{"formula": "Cl adsorbed on clean Si(100)-p(2×2) with tilted dimers, 3.4 atoms/nm²", "case": "removal of one surface atom as SiCl2(g), simulation cell with a 1.18 nm² cross-section parallel to the surface", "xc": "RPBE//r2SCAN+rVV10", "remark": "not checked against measurements; an upper bound", "ΔE_removal at the most favorable site found, with any ligands drawn from the surface [eV]": 4.06}